Compound  Method  Remark  Valence-band edge of ZnSnAs2 above that of InAs [eV]
I-42d ZnSnAs2(100) on F-43m InAs(100), fit 3  HSE06 hybrid DFT  not checked against measurements  0.10